DFT results

PBE predicts that an isolated sheet of MoSSe (remark: doubtful) has a valence band maximum below the vacuum level of 5.3 eV.